Q: What does DFT-r2SCAN give for YScO3 in No. 156?
A: The theoretical band gap is 4.11 eV.
Experimentally, YScO3 (amorphous) has a band gap of 6.0 eV (film).

Q: What does DFT-PBE give for Ta3VS10 in No. 99?
A: The volume is 33.5 Å³ per atom.

Task: estimate the PET-MAD-S 1.6 (machine-learned potential) result for Ge3Si2C7 in Cm (+1.2% biaxial strain in the (100) plane).
Answer: energy relative to the unstrained cell 3.719 meV/atom and mean in-plane stress, positive in tension 4.287 GPa

Q: What does DFT-PBEsol give for Cs2SnBr3I3 in R3m (+2% biaxial strain in the (11-20) plane)?
A: The mean electron mass is 0.24 electron masses.